Simulation summary

1. ordered MgS0.5Se0.5 (space group No. 115), +0.5% (100) biaxial strain: DFT-PBEsol (remark: without LO-TO splitting) ω_max(Γ) 325 cm-1
2. CsSnH (space group No. 40), strained +2.25% in shear between [010] and [100]: hybrid DFT (HSE06) (remark: without LO-TO splitting) ω_max(Γ) 1570 cm-1